formula; case; theory; d(Si–O) of the new bond in the product [Å]
α-cristobalite SiO2(101) with 4.9 single silanols per nm²; etch step (*O)3SiCl + H2O(g) → (*O)3Si(OH) + HCl(g) (H2O replacing Cl), 1.63 nm² cell; r2SCAN+rVV10; 1.63